Calculated properties

r²SCAN run on YWO4Br (C2/m, no. 12) finished: separation between the self-trapped electron level and the bottom of the conduction band = 1.99 eV, electron self-trapping energy = 0.72 eV, depth of the small electron polaron state localised on tungsten = 1.99 eV